DFT (r2SCAN) run on Ni7In3 in C2/m finished: shortest interatomic contact = 2.529 Å
DFT (PBEsol) run on In3BiSe in P21/m finished: shortest interatomic contact = 2.798 Å
DFT (r2SCAN) run on Hf4NO in P21/c finished: shortest interatomic contact = 2.215 Å
hybrid DFT (HSE06) run on ordered In0.2Ga0.2Al0.6As in Cm finished: shortest interatomic contact = 2.445 Å
DFT (r2SCAN) run on La2I5 in P21/m finished: shortest interatomic contact = 3.218 Å
DFT (r2SCAN) run on Ni2GaS3 in Cc finished: shortest interatomic contact = 2.170 Å
DFT (r2SCAN) run on Li2TiO3 in C2/c finished: shortest interatomic contact = 1.953 Å
DFT (r2SCAN) run on Co2Pt2NiAl in C2/m finished: shortest interatomic contact = 2.513 Å